crystal  case  method  remark  effective correlation energy U (charge 0) [eV]
W on Si's site near the interface of SiO2 on Si(001) (model 3)  1.4 Å into the amorphous SiO2 from interface 2, at a site bonded to 4 O  HISS  one site in one model; includes a wider rearrangement of the stack; the same calculation in HSE06 missed its lab check  1.90
N_O point defect close to the interface of amorphous Al2O3 on amorphous In3GaZn2O8  0.2 Å into the amorphous Al2O3 from interface 1, at a site bonded to 3 Al  TASK  one site in one model; the same calculation in HSE06 missed its lab check  -0.26